{"compound": "hydroxylated (101) face of α-cristobalite SiO₂ with 4.9 OH nm⁻² present as single silanols", "system": "band of the N-C stretch of CH3 bonded to N (mixed with the C-C stretch of CH3 bonded to C; one mode per cell) at the reacting site before the step O-Hf(NEtMe)(OH)2* + H2O → O-Hf(OH)3* + HNEtMe (earlier: Hf(NEtMe)4 binds at O-H and loses NEtMe as HNEtMe, then H2O replaces the grafted group's NEtMe with OH, releasing HNEtMe (twice)), simulation cell of 1.6 nm²", "method": "rev-vdW-DF2", "average length of the bonds undergoing the stretching vibration [Å]": 1.462}
{"compound": "Ru(0001) with hcp-site O at one-quarter-monolayer coverage in a (2×2) arrangement", "system": "band of the C-C stretch of CH bonded to two C and Pt (mixed with the bend of CH bonded to two C and Pt; the 2nd highest in wavenumber of 3 such; 2 modes per cell) at the reacting site after the step Pt(MeCp)Me3 → Pt(MeCp)Me2* + Me*, simulation cell of 1.0 nm²", "method": "r2SCAN+rVV10", "remark": "the product may have lower forms", "average length of the bonds undergoing the stretching vibration [Å]": 1.424, "Cartesian force constant of the bonded pair projected onto the bond axis [eV/Å²]": 27.2, "contribution of the assigned motion to the band [%]": 75}
{"compound": "hydroxylated (-111) face of monoclinic-phase HfO₂ with singly coordinated OH at 2.3 nm⁻² and bridging OH at 2.3 nm⁻²", "system": "band of the O-H stretch of OH bonded to Hf (one mode per cell) at the reacting site before the step O-H* + Si2Cl6 → O-Si(SiCl3)Cl2* + HCl (SiCl3 = trichlorosilyl), simulation cell of 1.3 nm²", "method": "rev-vdW-DF2", "average length of the bonds undergoing the stretching vibration [Å]": 0.972}
{"compound": "amorphous InGaZnO₄ with a surface OH density of 6.9 nm⁻²", "system": "band of the O-H stretch of OH bonded to Ga and In (one mode per cell) at the reacting site before the step O-H* + O-HfCl3* → (O)2HfCl2* + HCl (earlier: HfCl4 binds at O-H and loses Cl as HCl), simulation cell of 1.2 nm²", "method": "rev-vdW-DF2", "remark": "one small patch, and a learned potential made the glass", "average length of the bonds undergoing the stretching vibration [Å]": 0.975}
{"compound": "Si₀.₅Ge₀.₅(100) with OH on the Si atom and H on the Ge atom of every dimer, alternating sides along the row", "system": "band of the Hf-O stretch of O bonded to Hf and Si (mixed with the motion of the slab's own bonds; one mode per cell) at the reacting site after the step O-H* + Hf(NMe2)4 → O-Hf(NMe2)3* + HNMe2, simulation cell of 1.2 nm²", "method": "rev-vdW-DF2", "remark": "one random arrangement of the alloy; the product may have lower forms", "average length of the bonds undergoing the stretching vibration [Å]": 1.993}
{"compound": "H/Ge(110) (H-capped everywhere but the reacting site)", "system": "band of the symmetric B-H stretch of BH2 bonded to two Ge (one mode per cell) at the reacting site after the step B2H6(g) → BH3* + BH3(g) (at two bonded surface atoms (bare Ge and bare Ge)), simulation cell of 1.4 nm²", "method": "DFT-PBEsol", "remark": "the product may have lower forms", "average length of the bonds undergoing the stretching vibration [Å]": 1.207}
{"compound": "uncovered (111) face of iridium", "system": "band of the symmetric Ir-Al stretch of Al bonded to two C and three Ir (one mode per cell) at the reacting site before the step Cl* + AlMe2* → AlMe2Cl (earlier: AlMe2Cl monomer dissociates at its bond to Cl), simulation cell of 1.0 nm²", "method": "r2SCAN+rVV10", "average length of the bonds undergoing the stretching vibration [Å]": 2.473, "Cartesian force constant of the bonded pair projected onto the bond axis [eV/Å²]": 5.5, "contribution of the assigned motion to the band [%]": 51}
{"compound": "hydroxylated α-Al₂O₃(0001) surface with 15.3 bridging OH groups per nm²", "system": "band of the O-H stretch of weakly hydrogen-bonded OH bonded to two Al (3 modes per cell) at the reacting site after the step O-H* + HfBr4 → O-HfBr3* + HBr, simulation cell of 1.4 nm²", "method": "DFT-PBEsol", "remark": "the product may have lower forms", "average length of the bonds undergoing the stretching vibration [Å]": 0.980}